First-principles data

Q: What does optB88-vdW give for 4H-Ge?
A: The bulk modulus is 57 GPa.
Experimentally, Ge (diamond, Fd-3m) has a bulk modulus of 74.9 GPa (0 K).